DFT results

With r2SCAN, we obtain for Zr2W2C3 in C2/m a maximum ρλ over the transport axes of 16.8 ×10⁻¹⁶ Ω m². Calculations on Sr₂Pd₂Sn in C2/c, no. 15 with r2SCAN yield an avg. Bader charge (Sr) of 1.33 e, an avg. Bader charge (Pd) of -1.07 e and an avg. Bader charge (Sn) of -0.52 e. With r2SCAN shifted to the HSE06 gap, we obtain for SrCu₂(TeO₃)₂Cl₂ in P2₁, no. 4 a refractive index n for 589 nm light polarised at 29° to the c axis of 1.98, a refractive index at 589 nm for light polarized along b of 1.98 and a refractive index at 589 nm in a direction 36° from the a axis of 2.01. With r2SCAN, we obtain for Mg₂Ta₂FeCoIr₂ in P-4m2, no. 115 a local magnetic moment on Ta of 0.11 Bohr magnetons, a local magnetic moment on Fe of -1.80 Bohr magnetons and a local magnetic moment on Co of 1.47 Bohr magnetons. With r2SCAN+rVV10, we obtain for KHgSbSe₃ in P2₁/m, no. 11 a Bader volume averaged over K sites of 21.5 Å3, a Bader volume averaged over Hg sites of 24.3 Å3, a Bader volume averaged over Sb sites of 23.1 Å3 and a Bader volume averaged over Se sites of 35.3 Å3. Calculations on Mg₂CdSeS₂ in Cmc2₁, no. 36 with r2SCAN+rVV10 yield a hole mass parallel to the c-axis of 2.1 mₑ, a b-axis hole effective mass of 2.3 mₑ and an effective hole mass parallel to a of 2.4 mₑ. With r2SCAN, we obtain for Y3RhPt2In2Sn in Amm2 an avg. Bader charge (Y) of 1.73 e, an avg. Bader charge (Rh) of -1.27 e, an avg. Bader charge (Pt) of -1.88 e, an avg. Bader charge (In) of -0.03 e and an avg. Bader charge (Sn) of -0.10 e. With HSE06, we obtain for Mg₃UN₄ in I4/mmm, no. 139 a calculated smallest direct band-gap energy Eg,dir of 2.88 eV, a bandgap calculated with spin–orbit coupling (SOC) of 2.22 eV and a calculated smallest direct gap including spin–orbit coupling (SOC) of 2.75 eV. With r2SCAN+U, we obtain for NaZnCrCl6 in P-31c a Bader volume averaged over Na sites of 9.6 Å3, a Bader volume averaged over Zn sites of 10.3 Å3, a Bader volume averaged over Cr sites of 9.1 Å3 and a Bader volume averaged over Cl sites of 29.2 Å3. Calculations on Ca3Pd3Ga8 in Immm with r2SCAN yield a plasma frequency ωp of 3.78 eV, a r.m.s. Fermi speed of 6.13 ×10⁵ m/s, a ρ0λ product of 22.4 ×10⁻¹⁶ Ω m², a ħω_p,min of 3.00 eV, a max. plasma freq. of 4.53 eV and an electrical resistivity times electron mean free path (ρ·λ) for transport along the best axis of 15.0 ×10⁻¹⁶ Ω m². Calculations on Ca₂AgZn₄Al₃ in P-4m2, no. 115 with r2SCAN yield an interband part of Im ε(ω) at a photon energy of 0.5 eV of 62, an interband part of Im ε(ω) at a photon energy of 0.75 eV of 32, an interband part of Im ε(ω) at a photon energy of 1 eV of 26, an interband part of Im ε(ω) at a photon energy of 1.25 eV of 18, an interband part of Im ε(ω) at a photon energy of 1.5 eV of 16 and an interband part of Im ε(ω) at a photon energy of 2 eV of 11. With r2SCAN, we obtain for Cu₆AlGe in Pmm2, no. 25 a B0 of 148 GPa. Calculations on LaPd₅Sn₂ in Immm, no. 71 with r2SCAN yield an ε′(633 nm) of 0.87 and an Im(ε) at 633 nm of 15. Calculations on Y2TiPt3Al4 in P-4m2 with r2SCAN yield an interband part of Im ε(ω) at a photon energy of 0.5 eV of 54, an interband part of Im ε(ω) at a photon energy of 0.75 eV of 38, an interband part of Im ε(ω) at a photon energy of 1 eV of 38, an interband part of Im ε(ω) at a photon energy of 1.25 eV of 36, an interband part of Im ε(ω) at a photon energy of 1.5 eV of 24 and an interband part of Im ε(ω) at a photon energy of 2 eV of 16. Calculations on K₄V₂S₇ in C2/m, no. 12 with r2SCAN+rVV10 shifted to the HSE06 gap yield a refractive index at 589 nm in a direction 26° from the a axis of 2.72, a refractive index at 589 nm for light polarized along b of 3.03 and a refractive index n for 589 nm light polarised at 41° to the c axis of 4.14. With r2SCAN, we obtain for Sc₂Pd₈As in P4/mmm, no. 123 a 11 component of the elastic stiffness tensor in Voigt notation of 228 GPa, a 12 component of the elastic stiffness tensor in Voigt notation of 124 GPa, a 13 component of the elastic stiffness tensor in Voigt notation of 129 GPa, a 33 component of the elastic stiffness tensor in Voigt notation of 225 GPa, a 44 component of the elastic stiffness tensor in Voigt notation of 73.9 GPa and a 66 component of the elastic stiffness tensor in Voigt notation of 80.9 GPa. With r2SCAN, we obtain for Ta₂NbRu in P4/mmm, no. 123 a number of 5d electrons per tantalum atom in filled states of 3.8, a centre of gravity of the occupied Ta 5d states with respect to the Fermi energy of -2.54 eV, a number of 4d electrons per niobium atom in filled states of 4.3, a centre of gravity of the occupied Nb 4d states with respect to the Fermi energy of -2.07 eV, a number of 4d electrons per ruthenium atom in filled states of 7.3 and a centre of gravity of the occupied Ru 4d states with respect to the Fermi energy of -3.21 eV. With r2SCAN, we obtain for Ti₂V₂Ga in C2/m, no. 12 a maximum ρλ over the transport axes of 29.1 ×10⁻¹⁶ Ω m². Calculations on Cs₄Ca₃Cl₁₀ in I4/mmm, no. 139 with r2SCAN+rVV10 yield a volume of 32.5 Å³/atom. Calculations on LaMgCu2Si2 in P-3m1 with r2SCAN yield a plasma frequency ωp of 4.35 eV, a r.m.s. Fermi speed of 5.91 ×10⁵ m/s and a ρ0λ product of 16.6 ×10⁻¹⁶ Ω m². Calculations on NaBiPo2 in R-3m with r2SCAN+rVV10 yield an effective mass of holes in the a–b plane of 0.47 mₑ and a hole mass parallel to the c-axis of 1.1 mₑ. With r2SCAN+rVV10, we obtain for double perovskite Cs₂CuSbBr₆ an avg. Bader charge (Cs) of 0.86 e, an avg. Bader charge (Cu) of 0.65 e, an avg. Bader charge (Sb) of 1.33 e and an avg. Bader charge (Br) of -0.62 e. With r2SCAN, we obtain for Y₆RhP₂Se₃ in C2/m, no. 12 an unscreened plasma energy of the conduction electrons of 2.22 eV, a lowest unscreened intraband plasma energy over electric-field directions of 1.72 eV, a lowest plasmon excitation energy of 15.99 eV, a solar absorptivity of the opaque material of 60 %, a light transmittance τv of a 10 nm layer of 47 % and a hyperbolic bandwidth of 0.00 eV. Calculations on Sc₆PtAl₃ in P2₁/m, no. 11 with r2SCAN yield an avg. Bader charge (Sc) of 1.28 e, an avg. Bader charge (Pt) of -2.59 e and an avg. Bader charge (Al) of -1.69 e. Calculations on C7H4AgBrO3 in P21/c with r2SCAN+rVV10 yield a hole density-of-states effective mass of 12 mₑ, a valence band effective density of states Nv at 300 K of 1.1e+21 cm⁻³ and a splitting of the top two valence bands of 0.00 eV. With r2SCAN+rVV10, we obtain for Cs₂In₂Cl₅ in Imma, no. 74 a volume of 34.4 Å³/atom. Calculations on Ti₃NiIr₂Zn₂Al in Amm2, no. 38 with r2SCAN yield a zz component of the Ni electric-field-gradient tensor in its principal axis system of 5.24 ×10²¹ V/m², an EFG asymmetry parameter η at the Ni site of 0.10, a Ni quadrupolar coupling constant CQ (absolute value) of 20.5 MHz, a max. NQR freq. (Ni) of 10.3 MHz, a zz component of the Zn electric-field-gradient tensor in its principal axis system of 3.80 ×10²¹ V/m² and an EFG asymmetry parameter η at the Zn site of 0.33. With HSE06, we obtain for NbBr2F2 in Immm a calculated band gap Eg of 2.86 eV. With r2SCAN, we obtain for Sr₂MgO₂Cl₂ in I4/mmm, no. 139 an ab-plane effective electron mass of 0.46 mₑ and an electron effective mass me* along the c direction of 0.74 mₑ. Calculations on Na3Cr2H9 in P-3m1 with r2SCAN yield an electron effective mass m* of 1.10 mₑ. Calculations on Ca₃Mg₇Zn₄ in C2/m, no. 12 with r2SCAN (remark: metallic, and in good metals electrons carry most of the heat) yield a K/μ of 2.65, a vl of 4.59 km s⁻¹, a transverse sound velocity of 2.30 km s⁻¹, a vm of 2.58 km s⁻¹, a ΘD of 269 K and an amorphous limit of the lattice thermal conductivity of 0.63 W/(m·K). With r2SCAN, we obtain for CaRhF6 in P312 a calculated smallest direct band-gap energy Eg,dir of 0.53 eV.